Computed values

We ran HSE06 hybrid DFT on oxygen vacancy (V_O) in the vicinity of the SiO2/GaN(1-100) interface (2-coordinated site (all Si) in amorphous SiO2, 5.4 Å away from interface 1) (remark: one site in one model) and found that its net magnetic moment (spin only) in charge state 0 is 0.00 μ_B and its shortest Si···Si separation across the vacancy, charge state 0 is 2.39 Å.